trigonal ZrSn4S8Se2 (space group P3m1), +1% equibiaxial strain in (0001)
functional: PBE+D3(BJ)
theoretical band gap: 0.7 eV

monoclinic TiNbN2 (space group C2/m), -1% equibiaxial strain in (001)
functional: GGA-PBEsol
volume: 10 Å³ per atom

rhombohedral ordered In0.8Ga0.2Sb (space group R3m)
functional: DFT-LDA
formation energy: -0.1 eV per atom

tetragonal MoZrN2 (space group P4/mmm), with the lattice vectors of HfZrN2
functional: PET-OMat-S (machine-learned potential)
bulk modulus: 187 GPa

chalcopyrite CuInSe2 (space group I-42d)
functional: PBE0+D3(BJ)
theoretical smallest direct gap: 1.238 eV
measured: band gap 1.02 eV (chalcopyrite, approximate)

trigonal Li2H (space group P-3m1)
functional: GGA-PBEsol
remark: without LO-TO splitting
highest zone-center phonon frequency: 731 cm⁻¹

rhombohedral ordered ScGa0.5Al0.5O3 (space group R3)
functional: GGA-PBEsol
bulk modulus: 205 GPa

tetragonal ordered Hf0.5Zr0.5N (space group P4/mmm), uniaxially strained by -2% along [100]
functional: GGA-PBEsol
density of states within about 0.2 eV of the Fermi level: 0.299 states/eV per atom
mean Fermi velocity: 10.28 10⁵ m/s
energy relative to the unstrained cell: 5.294 meV/atom
uniaxial stress, positive in tension: -7.473 GPa

trigonal ordered In0.75Ga0.25Te0.5S0.5 (space group P3m1)
functional: r2SCAN+D3(BJ)
volume: 30 Å³ per atom

monoclinic potassium tungstate (space group C2/m), -0.8% equibiaxial strain in (001)
functional: GGA-PBEsol
lowest optical phonon at the zone centre (negative if imaginary): 26.70 cm⁻¹

beta-europium orthosilicate
functional: PBE+U
theoretical gap between filled and empty bands at the mesh's k-points, which can be wider than the band gap (0 if under 0.1 eV): 1.81 eV

Ga3AsSb2 (space group I-4m2)
functional: revPBE
theoretical band gap: 0.0 eV